DFT results

- amorphous Fe41P22Zr19Co18: r2SCAN (remark: a learned potential made the glass) ρ 7.01 g/cm3
- amorphous B45C28Si14N13 at 1.925 g/cm³: r2SCAN+rVV10 (remark: a learned potential made the glass) Young's modulus 165.127 GPa, mean bond length 1.682 Å, E_form -0.027 eV atom⁻¹, pressure -4.178 GPa
- amorphous In71Ge29 oxide: r2SCAN+rVV10 (remark: a learned potential made the glass; this method failed its lab check; its conductivities tend to be low) kAF (T = 600 K) 0.802 W m⁻¹ K⁻¹
- amorphous 83.5In2O3–16.5SnO2 (mol%): r2SCAN with HSE06's shift (remark: a learned potential made the glass) refractive index at 633 nm 2.158